{"formula": "L12 YPd3", "expt.": "Debye temperature = 312 K (polycrystal, calorimetric, low-temperature specific heat)", "xc": "PET-OMAD-S (machine-learned potential)", "isotropic aggregate V_P [km/s]": 4.579, "transverse elastic wave velocity in the polycrystal [km/s]": 2.375, "θ_D from elastic constants [K]": 309.8}
{"formula": "full-Heusler TiFe2Ge", "xc": "PBEsol", "isotropic aggregate V_P [km/s]": 7.152, "transverse elastic wave velocity in the polycrystal [km/s]": 4.095, "θ_D from elastic constants [K]": 595.7}
{"formula": "Ru2Pt2PdMn2Ni", "sg": "No. 12", "case": "lattice parameters set to Fe2Pt2PdMn2Ni values", "xc": "r2SCAN", "isotropic aggregate V_P [km/s]": 4.750, "transverse elastic wave velocity in the polycrystal [km/s]": 2.310, "θ_D from elastic constants [K]": 321.1}
{"formula": "Ba2NiO4", "sg": "No. 227", "xc": "SevenNet-l3i5 (machine-learned potential)", "isotropic aggregate V_P [km/s]": 4.652, "transverse elastic wave velocity in the polycrystal [km/s]": 2.259, "θ_D from elastic constants [K]": 288.9}
{"formula": "Y2MnRu2", "sg": "No. 71", "xc": "r2SCAN", "isotropic aggregate V_P [km/s]": 4.590, "transverse elastic wave velocity in the polycrystal [km/s]": 2.260, "θ_D from elastic constants [K]": 277.4}
{"formula": "BeCd3TeS3", "sg": "Amm2", "xc": "PBEsol", "isotropic aggregate V_P [km/s]": 4.232, "transverse elastic wave velocity in the polycrystal [km/s]": 2.064, "θ_D from elastic constants [K]": 239.5}
{"formula": "Ru21B6Sn2", "sg": "No. 225", "xc": "MACE-MPA-0 (machine-learned potential)", "isotropic aggregate V_P [km/s]": 6.329, "transverse elastic wave velocity in the polycrystal [km/s]": 3.160, "θ_D from elastic constants [K]": 452.3}
{"formula": "Zn3SnS4", "sg": "No. 221", "xc": "PET-MAD-S 1.6 (machine-learned potential)", "isotropic aggregate V_P [km/s]": 5.100, "transverse elastic wave velocity in the polycrystal [km/s]": 2.757, "θ_D from elastic constants [K]": 348.8}
{"formula": "Mn3FeHg2Al2", "sg": "No. 69", "xc": "PBEsol", "isotropic aggregate V_P [km/s]": 4.660, "transverse elastic wave velocity in the polycrystal [km/s]": 2.572, "θ_D from elastic constants [K]": 350.8}
{"formula": "Zr3Ge", "sg": "No. 223", "case": "lattice parameters set to Nb3Ge values", "xc": "PET-OMat-S (machine-learned potential)", "isotropic aggregate V_P [km/s]": 5.697, "transverse elastic wave velocity in the polycrystal [km/s]": 2.732, "θ_D from elastic constants [K]": 353.7}
{"formula": "MnFe2Si3", "sg": "No. 65", "case": "lattice parameters set to MnFe2Ge3 values", "xc": "PBEsol", "isotropic aggregate V_P [km/s]": 6.938, "transverse elastic wave velocity in the polycrystal [km/s]": 4.144, "θ_D from elastic constants [K]": 566.1}
{"formula": "Si3As4", "sg": "P-43m", "xc": "PET-OMat-S (machine-learned potential)", "isotropic aggregate V_P [km/s]": 5.116, "transverse elastic wave velocity in the polycrystal [km/s]": 3.112, "θ_D from elastic constants [K]": 364.8}
{"formula": "W6NiGa", "sg": "No. 200", "xc": "SevenNet-0 (machine-learned potential)", "isotropic aggregate V_P [km/s]": 5.313, "transverse elastic wave velocity in the polycrystal [km/s]": 2.546, "θ_D from elastic constants [K]": 343.1}
{"formula": "LiNbRuPb", "sg": "F-43m", "xc": "PET-OMat-S+D3(BJ) (machine-learned potential)", "isotropic aggregate V_P [km/s]": 4.738, "transverse elastic wave velocity in the polycrystal [km/s]": 2.405, "θ_D from elastic constants [K]": 318.5}
{"formula": "SrPbGe2O6", "sg": "No. 225", "xc": "PBEsol", "isotropic aggregate V_P [km/s]": 6.526, "transverse elastic wave velocity in the polycrystal [km/s]": 3.864, "θ_D from elastic constants [K]": 569.8}
{"formula": "Bi2Si2O7", "sg": "No. 227", "xc": "MACE-MPA-0 (machine-learned potential)", "isotropic aggregate V_P [km/s]": 6.477, "transverse elastic wave velocity in the polycrystal [km/s]": 3.301, "θ_D from elastic constants [K]": 492.6}
{"formula": "Pb2HfTiO6", "sg": "No. 225", "xc": "MACE-MPA-0+D3(BJ) (machine-learned potential)", "isotropic aggregate V_P [km/s]": 5.434, "transverse elastic wave velocity in the polycrystal [km/s]": 2.778, "θ_D from elastic constants [K]": 392.1}
{"formula": "Sc2Rh6B", "sg": "Fm-3m", "xc": "PET-MAD-S 1.6 (machine-learned potential)", "isotropic aggregate V_P [km/s]": 5.721, "transverse elastic wave velocity in the polycrystal [km/s]": 2.892, "θ_D from elastic constants [K]": 399.4}
{"formula": "In3GaN4", "sg": "No. 221", "xc": "PET-OMAD-S (machine-learned potential)", "isotropic aggregate V_P [km/s]": 6.260, "transverse elastic wave velocity in the polycrystal [km/s]": 3.608, "θ_D from elastic constants [K]": 522.0}
{"formula": "Sc2CoGa", "sg": "No. 123", "xc": "r2SCAN", "isotropic aggregate V_P [km/s]": 5.544, "transverse elastic wave velocity in the polycrystal [km/s]": 3.162, "θ_D from elastic constants [K]": 404.2}
{"formula": "K2TiPoO6", "sg": "No. 225", "xc": "PET-MAD-S 1.6 (machine-learned potential)", "isotropic aggregate V_P [km/s]": 7.241, "transverse elastic wave velocity in the polycrystal [km/s]": 4.313, "θ_D from elastic constants [K]": 605.6}
{"formula": "La4VP2Se", "sg": "No. 10", "xc": "HSE06", "remark": "not the ground state", "isotropic aggregate V_P [km/s]": 4.272, "transverse elastic wave velocity in the polycrystal [km/s]": 2.312, "θ_D from elastic constants [K]": 250.9}
{"formula": "HfPt7", "sg": "Fm-3m", "xc": "PET-OMAD-S (machine-learned potential)", "isotropic aggregate V_P [km/s]": 4.140, "transverse elastic wave velocity in the polycrystal [km/s]": 1.953, "θ_D from elastic constants [K]": 263.2}
{"formula": "Ca6SnSiNF", "sg": "No. 216", "xc": "PBEsol", "isotropic aggregate V_P [km/s]": 5.882, "transverse elastic wave velocity in the polycrystal [km/s]": 3.697, "θ_D from elastic constants [K]": 432.9}
{"formula": "La3Ag3Sb4", "sg": "No. 220", "xc": "PET-OMat-S (machine-learned potential)", "isotropic aggregate V_P [km/s]": 3.789, "transverse elastic wave velocity in the polycrystal [km/s]": 2.109, "θ_D from elastic constants [K]": 233.3}
{"formula": "ZnRhTe", "sg": "F-43m", "xc": "SevenNet-l3i5 (machine-learned potential)", "isotropic aggregate V_P [km/s]": 4.106, "transverse elastic wave velocity in the polycrystal [km/s]": 1.667, "θ_D from elastic constants [K]": 209.0}
{"formula": "antiperovskite Sr3SnO", "xc": "PET-MAD-S 1.6 (machine-learned potential)", "isotropic aggregate V_P [km/s]": 4.519, "transverse elastic wave velocity in the polycrystal [km/s]": 2.747, "θ_D from elastic constants [K]": 299.8}
{"formula": "MnFePtNi5", "sg": "Amm2", "case": "on the lattice of MnFeCoNi5", "xc": "r2SCAN", "isotropic aggregate V_P [km/s]": 6.214, "transverse elastic wave velocity in the polycrystal [km/s]": 3.306, "θ_D from elastic constants [K]": 493.8}
{"formula": "awaruite (Ni3Fe)", "expt.": "Ni3Fe (phase not stated): Debye temperature = 400 K (calorimetric, approximate value, specific heat)", "xc": "EAM (force field)", "isotropic aggregate V_P [km/s]": 5.394, "transverse elastic wave velocity in the polycrystal [km/s]": 2.838, "θ_D from elastic constants [K]": 423.6}
{"formula": "MgYAu2", "sg": "No. 38", "xc": "r2SCAN", "isotropic aggregate V_P [km/s]": 3.434, "transverse elastic wave velocity in the polycrystal [km/s]": 1.579, "θ_D from elastic constants [K]": 189.4}
{"formula": "Mo6NiGa", "sg": "Pm-3", "xc": "SevenNet-0 (machine-learned potential)", "isotropic aggregate V_P [km/s]": 6.258, "transverse elastic wave velocity in the polycrystal [km/s]": 3.117, "θ_D from elastic constants [K]": 420.3}
{"formula": "Ti6RhPd", "sg": "No. 200", "case": "lattice parameters set to V6RhPd values", "xc": "PBEsol", "isotropic aggregate V_P [km/s]": 6.689, "transverse elastic wave velocity in the polycrystal [km/s]": 2.680, "θ_D from elastic constants [K]": 381.9}